DFT results

In the lab, Ru (P63/mmc) shows a bulk modulus of 320.8 GPa (300 K). At the DFT (PBE) level, elemental ruthenium [Fm$\bar{3}$m, no. 225] shows a bulk modulus of 308 GPa.
According to DFT (r2SCAN), hafnium tantalum nitride (HfTaN$_2$) [P$\bar{6}$m2, no. 187] has a density of states within about 0.4 eV of the Fermi level of 0.332 states/eV per atom.
According to DFT (PBEsol), the (010) surface of cobalt tungsten phosphide (CoWP) [Pnma, no. 62] (7.5 Å thick film) has a work function of 4.92 eV.
At the MACE-MPA-0+D3(BJ) (machine-learned potential) level, zinc silicon nitride [P3m1, no. 156] shows a volume of 10.6 Å³/atom.
According to DFT (PBE), a Sb-for-Ge substitution (Sb$_{Ge}$) (site 2 of 2) in HfZrGe$_2$O$_8$ [I$\bar{4}$, no. 82] (1 in every 4 substituted) has a net spin moment of the cell of 0.998 μB and a largest spin moment on one atom of 0.128 μB.
At the DFT-LDA level, Zn at a substitutional site (Zn$_{Fe}$) in α-elemental iron (1 in every 32 substituted) shows a density of states within about 0.4 eV of the Fermi level of 1.022 states/eV per atom, a spin polarisation near the Fermi level of 24.09 %, a net spin moment of the cell of 62.82 μB and a largest spin moment on one atom of 2.072 μB.
According to DFT-LDA, the (0001) surface of Fe3Ni2 [R-3m] (12.3 Å film) (remark: doubtful: it includes the strain energy of another functional's geometry) has a surface energy of 3.12 J/m2.
According to DFT (PBE), Zr$_2$SnSiO$_8$ [I$\bar{4}$m2, no. 119] has a static dielectric constant of 36.6.
At the DFT-LDA level, the InAl$_2$AsSb$_2$(11$\bar{2}$0) surface [P3m1, no. 156] (8.7 Å thick film) shows an ionization energy of 4.95 eV.
At the hybrid DFT (HSE06) level, the (11-20) surface of delafossite LaCuO2 [R-3m] (5.8 Å film) shows an ionization energy of 4.30 eV.
At the DFT (PBEsol) level, Na$_3$AlGeSe [Ima2, no. 46] shows a formation energy of -0.45 eV/atom.
At the PW91 level, a neutral Ti vacancy (site 3 of 3) in Ti2GeSi3 [C222] (24-atom cell, from the pure elements) (remark: doubtful: it includes the strain energy of another functional's geometry) shows a formation energy of 3.55 eV.
According to PW91, the B33 ZrNi(110) surface [Cmcm, no. 63] (12.5 Å thick film) has a work function of 2.30 eV.
According to vdW-DF-cx, a freestanding sheet of SnGeSb$_4$Te$_8$ [C2/m, no. 12] (number of layers: 1) has a cleavage energy of 0.41 J/m2.
According to DFT (PBEsol), a P-for-O substitution (P$_{O}$) (site 1 of 4) in GeSiO$_4$ [P2$_1$, no. 4] (1 in every 16 substituted) has a lattice constant a of 5.204 Å, a lattice constant b of 5.070 Å, a lattice constant c of 7.133 Å, a mean distance from the doped site to its 2 nearest neighbours of 2.246 Å and a change in volume per atom of 6.367 %.
At the revTPSS level, PdPtSTe [Pmm2, no. 25] (remark: doubtful) shows a density of states within about 0.4 eV of the Fermi level of 0.191 states/eV per atom.